Simulation summary

HSE gives CuInGe<sub>2</sub>P<sub>4</sub> in I-4, #82 a net spin moment of 0.00 Bohr magnetons per atom.
r²SCAN gives Ag<sub>2</sub>PbBr<sub>4</sub> in Cmmm, #65 a net spin moment of 0.00 Bohr magnetons per atom.